DFT results

Task: estimate the optB88-vdW result for a Bi substitutional on Te in cubic rhenium telluride ReTe2 in Pa-3, #205 (dopant: Bi, 12.5%).
Answer: density of electronic states g(E) within roughly 0.4 eV on either side of the Fermi level 0.901 states/eV per atom

Task: estimate the DFT (PBEsol) result for orthorhombic ordered Zr0.25Ti0.75Si in Pmmm, #47.
Answer: density of electronic states g(E) within roughly 0.4 eV on either side of the Fermi level 0.583 states/eV per atom

Task: estimate the optB88-vdW result for ZrTaSi2 in R-3m.
Answer: density of electronic states g(E) within roughly 0.4 eV on either side of the Fermi level 0.516 states/eV per atom

Task: estimate the r2SCAN meta-GGA result for a neutral Nb-site vacancy in hexagonal zirconium niobium nitride ZrNbN2 in P-6m2, #187 (36 atoms per supercell).
Answer: density of electronic states g(E) within roughly 0.4 eV on either side of the Fermi level 0.356 states/eV per atom